{"compound": "strontium calcium cobalt fluoride (SrCaCoF₆)", "space_group": "#163", "method": "r²SCAN+U and HSE06", "strongest infrared line [cm-1]": 342, "strongest infrared line's intensity [km/mol]": 1244, "total infrared intensity [km/mol]": 2093, "highest polar longitudinal frequency [cm-1]": 486}
{"compound": "MgCN2", "space_group": "R-3m", "method": "r²SCAN", "strongest infrared line [cm-1]": 2140, "strongest infrared line's intensity [km/mol]": 2358, "total infrared intensity [km/mol]": 3777, "highest polar longitudinal frequency [cm-1]": 2284}
{"compound": "La₂O₂(SeO₄)", "space_group": "#15", "method": "r²SCAN", "strongest infrared line [cm-1]": 281, "strongest infrared line's intensity [km/mol]": 1291, "total infrared intensity [km/mol]": 6134, "highest polar longitudinal frequency [cm-1]": 915}
{"compound": "magnesium indium hafnium oxide (MgIn₂HfO₆)", "space_group": "#146", "method": "r²SCAN", "strongest infrared line [cm-1]": 395, "strongest infrared line's intensity [km/mol]": 1610, "total infrared intensity [km/mol]": 7802, "highest polar longitudinal frequency [cm-1]": 683}
{"compound": "MgCr2O6", "space_group": "Amm2", "method": "r²SCAN+U and HSE06", "strongest infrared line [cm-1]": 550, "strongest infrared line's intensity [km/mol]": 2458, "total infrared intensity [km/mol]": 5900, "highest polar longitudinal frequency [cm-1]": 1115}
{"compound": "magnesium indium molybdenum oxide (Mg₂InMoO₆)", "space_group": "#1", "method": "r²SCAN+U and HSE06", "strongest infrared line [cm-1]": 474, "strongest infrared line's intensity [km/mol]": 1284, "total infrared intensity [km/mol]": 9680, "highest polar longitudinal frequency [cm-1]": 818}
{"compound": "lanthanum ruthenium fluoride (LaRuF₆)", "space_group": "#225", "method": "r²SCAN and HSE06", "strongest infrared line [cm-1]": 483, "strongest infrared line's intensity [km/mol]": 2861, "total infrared intensity [km/mol]": 3337, "highest polar longitudinal frequency [cm-1]": 617}
{"compound": "magnesium titanium oxide (Mg₃Ti₂O₇)", "space_group": "#36", "method": "r²SCAN", "strongest infrared line [cm-1]": 170, "strongest infrared line's intensity [km/mol]": 2443, "total infrared intensity [km/mol]": 16138, "highest polar longitudinal frequency [cm-1]": 797}